According to HSE06 hybrid DFT, an interstitial Au atom in wurtzite gallium nitride (charge +2, spin 1/2, about Cs symmetry, nucleus: Ga with 4 N at 1.88 to 2.22 Å, 1 Au at 2.33 Å and 3 Ga at 2.57 to 2.73 Å, part of the defect, 3.54 Å from the atom with the most spin) (remark: the isotropic part lacks core polarization) has an isotropic ⁶⁹Ga hyperfine coupling a of -6.95 MHz and an axial ⁶⁹Ga hyperfine coupling b (A∥ = a + 2b) of -1.12 MHz.
At the r2SCAN on HSE06 geometries level, W on Ga's site in zinc-blende GaAs [F-43m] (charge 0, spin 1/2, about D2d symmetry, nucleus: Ga with 4 As at 2.45 to 2.47 Å, 4.02 Å from the atom with the most spin, mean of 4 alike) (remark: the ground state is unsure; the isotropic part lacks core polarization; in a test radical the isotropic part was over 25% off the all-electron value) shows an isotropic ⁶⁹Ga hyperfine coupling a of 143 MHz and an axial ⁶⁹Ga hyperfine coupling b (A∥ = a + 2b) of 7.08 MHz.
At the DD-PBE0 on HSE06 geometries level, Be on Ga's site next to Cl on O's site in β-Ga2O3 [C2/m] (charge +1, spin 1/2, on the Ga site with 4 O at a mean 1.84 Å and the O site with 3 Ga at a mean 1.91 Å, about C1 symmetry, nucleus: Ga with 6 O at 1.91 to 2.10 Å, 2.1 Å from the atom with the most spin) (remark: the isotropic part lacks core polarization) shows an isotropic ⁶⁹Ga hyperfine coupling a of -32.8 MHz and an axial ⁶⁹Ga hyperfine coupling b (A∥ = a + 2b) of -0.41 MHz.